| Formula | Space group | Theory | Remark | E_f [eV/atom] |
|---|---|---|---|---|
| Be3Zn3SeTe5 | P3m1 | MACE-MPA-0 (machine-learned potential) | - | -0.46 |
| Pd3PtTe6 | R3m | PBEsol | doubtful | -0.35 |
| NaBrF6 | #166 | optB88-vdW | - | -1.57 |
| tungsten triselenide (WSe3) | #127 | SevenNet-0 (machine-learned potential) | doubtful: it includes the strain energy of another functional's geometry | -0.05 |
| AlV2 | #63 | PBEsol | - | -0.14 |
| AuFeAs4 | #10 | r2SCAN | doubtful: it includes the strain energy of another functional's geometry | -0.03 |
| PdRh2Sr2 | #71 | LDA | doubtful: it includes the strain energy of another functional's geometry | -0.34 |
| TiBi2CaO6 | #187 | SevenNet-l3i5 (machine-learned potential) | - | -1.93 |
| Ba4Zr3Te10 | I4/mmm | PBEsol | - | -1.19 |
| Sn2MoS5Se | #156 | rev-vdW-DF2 | - | -0.48 |
| Sn4Ge2Se3Te3 | #10 | SCAN | doubtful: it includes the strain energy of another functional's geometry | -0.21 |
| Sn4AgRu2 | #166 | OFR2 | - | 0.01 |
| Sn3VSe8 | #10 | r2SCAN+rVV10 | - | -0.49 |
| Mg4Pd2Y3 | #12 | PET-OMAD-S (machine-learned potential) | - | -0.42 |
| ScAg5 | C2/m | HSE06 | - | -0.10 |
| Al4CuAg2Pt | #156 | r2SCAN-L | - | -0.28 |